Computed values

compound; symmetry; system; theory; remark; result
wurtzite GaN; P6_3mc; F_i–Sn_Ga center, charge +1, C1 symmetry, local vibrational mode: the highest of 3, mostly of atoms other than the defect's F; r2SCAN; may lie within the host's longitudinal optical band; "fraction of the mode's kinetic energy on a nearby N atom (largest contribution among 3 such atoms) 0.30; fraction of the mode's kinetic energy on one N atom 2.17 Å from the defect F atom 0.23; fractional contribution of a nearby nitrogen atom to the kinetic energy of the mode (2nd highest of 3 such contributions) 0.12; fraction of the mode's kinetic energy on a nearby N atom (3rd largest contribution among 3 such atoms) 0.07; kinetic energy distribution (KED) fraction for the F atom in the defect 0.07"
zinc-blende InP; -; Si_In–Mg_In center, charge 0, Cs symmetry, local vibrational mode: the 5th highest of 12 found about its light atoms; r2SCAN; "further local modes may be missing; may lie within the host's longitudinal optical band"; "kinetic energy distribution (KED) fraction for the Mg atom in the defect 0.33; fraction of the mode's kinetic energy on a P atom 2.54 Å from the defect's Mg atom 0.21; squared amplitude of the normalised mass-weighted eigenvector on a P atom 2.51 Å from the defect Mg, larger of 2 such values 0.11; lower of the kinetic energy distribution (KED) fractions for the 2 phosphorus atoms 2.51 Å from the defect's magnesium 0.11; displacement angle θ relative to ⟨100⟩ (defect Mg) 26 degrees"
monoclinic O2Zr; -; Y_Zr–N_O center, charge +1, at a 3-fold site of O, C1 symmetry, local vibrational mode: the only one, mainly a stretch of O-N; r2SCAN; -; "kinetic energy distribution (KED) fraction for the N atom in the defect 0.54; fraction of the mode's kinetic energy on one O atom 1.39 Å from the defect N atom 0.45"
4H-SiC; P63mc; P on Si's site next to a vacancy of Si, 4H polytype, charge -3, Cs symmetry, local vibrational mode: the 3rd highest of 3 found about its light atoms, mostly of atoms other than the defect's P, in a phonon gap; r2SCAN; the defect has a further local mode, which wasn't calculated; "squared amplitude of the normalised mass-weighted eigenvector on a C atom 1.85 Å from the defect P, larger of 2 such values 0.51; fraction of the mode's kinetic energy on a C atom 1.84 Å from the defect's P atom 0.08; lower of the kinetic energy distribution (KED) fractions for the 2 carbon atoms 1.85 Å from the defect's phosphorus 0.07; squared amplitude of the normalized mass-weighted eigenvector on a C atom close to the defect 0.04"